Calculated properties

crystal, space group, case, theory, remark, result
tetragonal BaAg3Sn (100) surface, "I4mm, #107", 7.4 Å film, HSE06, -, electronic density of states near the Fermi level (within about 0.2 eV) 0.470 states/eV per atom
hexagonal Ca2Ni12P7, "P-6, #174", -, r²SCAN, "doubtful: the average over energy may be far from the value at the Fermi level itself, and can even change the other way", electronic density of states near the Fermi level (within about 0.4 eV) 0.532 states/eV per atom
monoclinic Pd8AuIn2 (110) surface, "C2/m, #12", 7.7 Å film, HISS, -, calculated electronic band gap 0.00 eV
PdSn, -, "(110) slab, about 10 Å thick, with Si for the outermost Sn", GGA-PBEsol, -, WF 4.52 eV
tetragonal MnCoGa2, "P4/mmm, #123", "Ir-for-Co substitution, 1 in 8", rVV10, -, electronic density of states near the Fermi level (within about 0.4 eV) 0.551 states/eV per atom; spin polarisation in the vicinity of the Fermi level -19.78 %; M_tot per cell 18.87 Bohr magnetons; largest single-site spin moment (m_max) 2.589 Bohr magnetons
cubic CsKLiAlH6, "F-43m, #216", -, AM05, doubtful: the cell and its end members may not have kept one structure, alloy formation enthalpy from the Fm-3m parent compounds K2LiAlH6 and Cs2LiAlH6 13.69 meV/atom
trigonal ordered Cd0.375Hg0.25Zn0.375S, "P3m1, #156", "neutral Zn antisite on the Hg site (site 2 of 2), 48-atom cell, from the pure elements", SevenNet-0 (machine-learned potential), -, defect formation energy -1.42 eV
trigonal BeCdZnTe3, "P3m1, #156", "neutral Cd antisite on the Zn site, 24-atom cell, from the pure elements", PET-OMAD-S (machine-learned potential), -, defect formation energy 0.19 eV
hexagonal Ni5Cu (11-20) surface, "P-6m2, #187", 7.4 Å film, GGA-PBEsol, -, specific surface energy 2.55 J/m²
Ga2GeO5, Pnnm, "W substituting for Ge, 1 in 4", optB88-vdW, "doubtful: the moment doesn't fit the electron count, so bands are partly filled on this k-mesh", M_tot per cell 1.848 Bohr magnetons; largest single-site spin moment (m_max) 1.270 Bohr magnetons
BaSrSi, F-43m, "(110) surface, 10.9 Å film", r²SCAN+SOC, -, CBM depth below vacuum 2.31 eV
tetragonal NbW5Mo4, "P4/mmm, #123", -, HISS, doubtful, electronic density of states near the Fermi level (within about 0.2 eV) 0.326 states/eV per atom